Calculated properties

With SevenNet-0+D3(BJ) (machine-learned potential), we obtain for orthorhombic C5H7F2N5 (Pnma) (remark: without LO-TO splitting) an ω_max(Γ) of 3230 cm^-1. Calculations on tetragonal Au1 Co2 Sn1 (P4/mmm) ((100) in-plane biaxial strain of +1%) with PET-OMat-S (machine-learned potential) (remark: without LO-TO splitting) yield an ω_max(Γ) of 217 cm^-1. With r2SCAN+D3(BJ), we obtain for triclinic C4H8N10S8 (P-1) (remark: without LO-TO splitting) an ω_max(Γ) of 3375 cm^-1. Calculations on tetragonal Nb7 Ti1 (I4/mmm) with PBEsol (remark: without LO-TO splitting) yield an ω_max(Γ) of 228 cm^-1. With PBEsol, we obtain for RuBi2 (C2/m) (remark: without LO-TO splitting) an ω_max(Γ) of 202 cm^-1. Calculations on tetragonal As4 Au4 Sr1 (I4/m) with PET-MAD-S 1.6 (machine-learned potential) (remark: without LO-TO splitting) yield an ω_max(Γ) of 211 cm^-1. With PET-OMat-S (machine-learned potential), we obtain for Sc4Ge2N (I4/mmm) (remark: without LO-TO splitting) an ω_max(Γ) of 567 cm^-1. Calculations on tetragonal Ag1 Li2 Rb1 Te2 (P4mm) with PBEsol (remark: without LO-TO splitting) yield an ω_max(Γ) of 407 cm^-1.